Computed values

## CsLiTiF6 in P312
PET-MAD-S 1.6 (machine-learned potential) results
remark: without LO-TO splitting
highest phonon wavenumber at q = 0 (without LO–TO splitting): 602 cm-1

## As3Se4 in R-3m
rVV10 results
remark: without LO-TO splitting
highest phonon wavenumber at q = 0 (without LO–TO splitting): 197 cm-1

## BaSe2O5 in C2/c
rVV10 results
remark: without LO-TO splitting
highest phonon wavenumber at q = 0 (without LO–TO splitting): 794 cm-1

## Ag2TlAsS4 in I222
PET-MAD-S 1.6 (machine-learned potential) results
remark: without LO-TO splitting
highest phonon wavenumber at q = 0 (without LO–TO splitting): 383 cm-1

## Ba3Au4 in Immm
DFT-PBEsol results
remark: without LO-TO splitting
highest phonon wavenumber at q = 0 (without LO–TO splitting): 118 cm-1

## In5Te2Se2S in R3m
DFT-PBEsol results
remark: without LO-TO splitting
highest phonon wavenumber at q = 0 (without LO–TO splitting): 150 cm-1

## YScInN3 in Pmmn
DFT-PBEsol results
remark: without LO-TO splitting
highest phonon wavenumber at q = 0 (without LO–TO splitting): 588 cm-1

## BaCrO4 in I41/amd
AM05 results
remark: without LO-TO splitting
highest phonon wavenumber at q = 0 (without LO–TO splitting): 927 cm-1